La2ReO5 (I4/m), gap: HSE06, wavelength: 2000, pitch: 900, height: 1000
functional: r2SCAN+rVV10 with the gap of HSE06, with independent particles
film refractive index at 2000 nm: 2.30
optical constant k of the film at 2000 nm: 0.00

Ba₂VO₄ (P2₁/c, no. 14), gap: own, wavelength: 2000, pitch: 900, height: 1000
functional: r2SCAN+U, with independent particles
film refractive index at 2000 nm: 2.07
optical constant k of the film at 2000 nm: 0.00